Computed values

| crystal | space group | system | measured | theory | remark | net moment [μB per atom] |
|---|---|---|---|---|---|---|
| RuPO3 | - | two-dimensional structure | - | DFT-PBEsol | - | 0.18 |
| Ca2TiMnO6 | P4/mmm | at 12 gigapascals | - | DFT (r2SCAN) | not the ground state | 0.30 |
| EuCdZnP2 | P3m1 | +3% (11-20) biaxial strain | - | DFT (r2SCAN) | - | 1.40 |
| ordered Mn3Ga0.5Al0.5 | Cmmm | - | - | DFT-PBEsol | - | 0.38 |
| Cr3SnN | R-3m | -1% (11-20) biaxial strain | - | DFT-PBE | - | 0.00 |
| Bh CoPt | P-6m2 | - | CoPt (tetragonal, P4/mmm): saturation moment per atom = 1.18 μB | DFT-PBEsol | - | 1.10 |
| CoAg2Cu | Pmm2 | at 12 gigapascals | - | DFT (r2SCAN) | - | 0.46 |
| Pb2NbRuO6 | P4/mmm | - | - | DFT-PBE | - | 0.11 |
| MnCo | Pm-3m | +3% (111) biaxial strain | - | DFT (LDA) | - | 1.99 |
| Mn3S2Te | P3m1 | - | - | DFT (r2SCAN) | not the ground state | 2.49 |
| VSnSe4 | P-3m1 | - | - | DFT (LDA) | - | 0.18 |
| CoNi3B2 | C2 | -3.6% biaxial strain in (100), no Poisson relaxation | - | DFT-PBE | - | 0.00 |
| WVSe4 | P-6m2 | -2.25% uniaxial strain parallel to [1-100] | - | LAK | - | 0.16 |
| CoTa2O6 | C2/m | -2.4% (001) biaxial strain | - | PBEsol+U | - | 0.33 |
| Cs2InTiH6 | Fm-3m | - | - | hybrid DFT (HSE06) | - | 0.10 |
| HfMoO4 | P4/mmm | - | - | PBE0@PBE | not the ground state | 0.33 |